[PBEsol] hafnium(IV) silicate (HfSiO4) (Cmmm, No. 65), under +1.5% shear between [010] and [100]: static dielectric constant κ = 22 [experimental value: unstrained HfSiO4 (amorphous): static permittivity 15]
[vdW-DF-cx] Nb4BPTe2 (P-3m1, No. 164) (remark: doubtful: it includes the strain energy of another functional's geometry): heat of formation = -0.5 eV atom⁻¹
[PBE+U] RbCrF4 (P4/mbm, No. 127): a-axis length = 5.396 Å, lattice constant c = 6.598 Å
[PET-OMAD-S (machine-learned potential)] Cd4HgS5 (P3m1): incompressibility = 60 GPa
[PET-OMat-S (machine-learned potential)] Ti2W2VN5 (I4mm, No. 107) (remark: without LO-TO splitting): highest Γ-point phonon frequency = 678 cm^-1
[PBEsol] calcium metastannate (CaSnO3) (Pm-3m, No. 221), in the unit cell of CaTiO3 (remark: doubtful): hole effective mass m_h* harmonically averaged over directions = 0.923 m_e
[LDA] In2SeS, freestanding sheet, in-plane uniaxial ε = +4%, ⊥ shortest lattice translation (remark: doubtful): hole effective mass m_h* harmonically averaged over directions = 2.544 m_e
[PBE] MnFeNi6 (P4/mmm, No. 123), uniaxial strain ∥ [001]: +1.2%: average transverse strain = -0.418 %
[PBEsol] NbPt2 (Immm, No. 71), in the unit cell of VPt2: electronic density of states near the Fermi level (within about 0.2 eV) = 0.464 states/eV per atom, average Fermi velocity = 6.873 10⁵ m/s
[PBE] lead metastannate (PbSnO3) (Amm2, No. 38), (010) biaxial strain, ε = +2.25%: a-axis length = 4.212 Å, b-axis length = 5.766 Å, lattice constant c = 6.043 Å, ρ = 8.462 g cm⁻³, average nearest-neighbor distance = 2.131 Å, shortest bond length from Pb to its first coordination sphere = 2.397 Å [experimental value: unstrained PbSnO3 (phase not stated): density 8.1 g/cm³]
[HSE03] Zn3Al2SnO8 (Cm, No. 8): calculated E_g^dir = 3.386 eV
[MACE-MPA-0 (machine-learned potential)] Zr2SnHfO8 (I-42m): heat of formation = -3.1 eV atom⁻¹